compound	space group	system	method	remark	electron effective mass [m₀]	measured
C$_{14}$H$_{8}$Se$_{2}$	P2$_{1}$/c	ε$_{biax}$ = +1% in the (100) plane	rVV10	-	2.11	-
C$_{18}$H$_{24}$N$_{2}$O$_{4}$	P$\bar{1}$	at a pressure of 1 GPa	HSE06+D3	doubtful	1.11	-
RbGaTe$_{2}$	Ama2	-	WC	-	0.71	-
Mg3Si2GeP6	C2	-	PBEsol	doubtful	0.22	-
MgWN2	P63/mmc	+2% biaxial strain in the (0001) plane	r2SCAN	doubtful: two programs disagree under PBEsol	0.45	-
RbF	R3m	-	HSE06	-	0.49	-
MgGaAlS$_{3}$Se	Cc	-	r2SCAN	-	0.25	-
NaBa$_{4}$Ta$_{3}$O$_{12}$	Im$\bar{3}$m	[110]–[001] shear strain: +3%	PBEsol	doubtful: the result may have an error that comes from the set-up or the analysis	0.77	-
Cd3Be2S5	Imm2	-	LDA	-	0.19	-
dimorphite (As4S3)	Pnma	-	SCAN	-	1.09	-
C$_{16}$H$_{22}$Se$_{8}$	P$\bar{1}$	-	PBEsol+D3(BJ)	doubtful: the gap is so narrow that the bands may be inverted	0.72	-
Pb$_{4}$GaTaO$_{8}$	Cmmm	at a pressure of 2 GPa	PBEsol	-	0.33	-
Pb$_{2}$Hf$_{2}$ZrO$_{8}$	C2/m	-	r2SCAN	doubtful	1.04	-
S$_{7}$O$_{6}$F$_{30}$	R$\bar{3}$	-	r2SCAN	-	2.35	-
As$_{4}$Se$_{2}$S$_{3}$	C2/c	uniaxially strained by -3.6% along [100], zero transverse strain	MGGAC	-	0.58	-
C$_{3}$H$_{9}$ClSi	P2$_{1}$/m	-	r2SCAN+rVV10	-	0.53	-
C$_{4}$H$_{4}$I$_{2}$	P$\bar{1}$	-	MS-PBEl	-	1.83	-
Ca$_{2}$AuO$_{2}$Cl	R$\bar{3}$m	ε$_{biax}$ = -2% in the (0001) plane	MS0	-	0.51	-
K2NiF4-type Ba$_{2}$SnO$_{4}$	-	at a pressure of 3 GPa	r2SCAN	-	0.40	-
Na$_{2}$CdBr$_{4}$	Cmmm	-1.5% axial strain in the [001] direction	mTASK	-	0.72	-
C12H8AgN5O3	C2	under 4.5 GPa pressure	SOGGA11	-	2.24	-
SrTiV$_{2}$O$_{8}$	C2/m	-	LDA	-	1.06	-
Pb$_{2}$CdI$_{6}$	P$\bar{3}$1m	-	rev-vdW-DF2	doubtful	0.45	-
Ne	Fm-3m	-	LDA	-	0.77	Ne (solid, Fm-3m): electron mass 0.5 m_e (from Wannier series of Xe impurity, impurity exciton spectra)
RbLiHgSe2	I-4m2	-	LDA	-	0.11	-
high-temperature hexagonal BaAl$_{2}$O$_{4}$	-	ε$_{biax}$ = -1.2% in the (0001) plane	HSE06	-	0.45	-
Ca$_{2}$Sr$_{2}$SiGe	P$\bar{4}$m2	-	PBEsol+SOC	doubtful	0.46	-
C$_{4}$Cl$_{6}$	C2/m	at a pressure of 3 GPa	r2SCAN+D3(BJ)	doubtful: two programs disagree under rVV10	1.37	-
Cs$_{2}$TiCl$_{4}$IBr	I4mm	-	PBEsol	doubtful	2.24	-
PbSrPBr	R3m	-	N12	-	0.28	-
Kr	P6$_{3}$/mmc	-	SCAN	-	0.53	Kr (solid, Fm-3m): electron mass 0.5 m_e (from Wannier series of methyl iodide impurity, impurity absorption spectra)
BaAl$_{2}$Ti$_{2}$O$_{8}$	P$\bar{3}$	-	HSE06	doubtful	4.10	-